When a surface O atom (bonded to Ta, and to Ti of the adsorbate; 1.0 Å below the adsorbate-free surface's top heavy atom) beside the adsorbed product of the step O-H* + O-Ti(NMe2)3* → (O)2Ti(NMe2)2* + HNMe2 (earlier: Ti(NMe2)4 binds at O-H and loses NMe2 as HNMe2) on amorphous Ta₂O₅ bearing 4.7 OH groups per square nanometer (coverage 0.79 per nm²) is calculated with r²SCAN+rVV10 (remark: one small patch, and a learned potential made the glass; the surface is metastable, as it has a lower form; the product may have lower forms), the interatomic distance between bonded O and Ta atoms is 1.91 Å and the r(O_surf–Ti_ads) is 1.84 Å.